Calculated properties

## MoC (10-10)/Cu (100)
r2SCAN+rVV10 results
interfacial work of separation: 3.61 J/m²
minimum distance across the interface d_min: 1.90 Å
ΔΦ (MoC relative to Cu): 0.896 eV

## AlP (110)/Y6WO12 (01-12), coincidence cell 2
r2SCAN+rVV10 results
interfacial work of separation: 1.65 J/m²
minimum distance across the interface d_min: 1.77 Å
interface dipole barrier: 2.55 eV

## hexagonal Co (0001)/AlSb (111)B, coincidence cell 2
r2SCAN+rVV10 results
remark: this method failed a lab check: work of separation
interfacial work of separation: 2.43 J/m²

## P-31m BaSb2O6(10-12) on P63mc GaN(11-20)
r2SCAN+rVV10 results
interfacial work of separation: 1.55 J/m²
minimum distance across the interface d_min: 1.94 Å
interface dipole barrier: -0.623 eV